Calculated properties

r2SCAN gives Ba8Rh2Ag (C2/m) a formation energy from the elements of -0.13 eV/atom.